[RPBE on rescaled r2SCAN geometries] OsAl (Pm-3m), isolated 3.15 nm thick (100) slab, 21 atomic layers, Al-terminated on both sides, T = 300 K, transport along [011] (remark: not checked against measurements): ballistic conductance per unit width G/W = 46.7 G₀/nm, Sharvin conductance per unit cross section G_Sh/A = 1.14 ×10¹⁵ S/m², ballistic conductance per unit area normalised by its bulk value = 0.854, σ/σ_bulk in the constant relaxation time approximation with τ = τ_bulk = 0.814
[RPBE on rescaled r2SCAN geometries] Pd2Al3 (P-3m1), isolated 1.03 nm thick (0001) slab, 10 atomic planes, Al termination top and bottom, bulk-truncated d_12(Al–Pd) = 1.02 Å, 300 K, I ∥ [11-20] (remark: not checked against measurements): ballistic-limit G/W (chemical potential shift Δμ = -0.2 eV) = 8.15 G₀/nm, ballistic-limit G/W (chemical potential shift Δμ = -0.1 eV) = 6.98 G₀/nm, ballistic-limit G/W (chemical potential shift Δμ = +0.1 eV) = 6.93 G₀/nm, ballistic-limit G/W (chemical potential shift Δμ = +0.2 eV) = 6.96 G₀/nm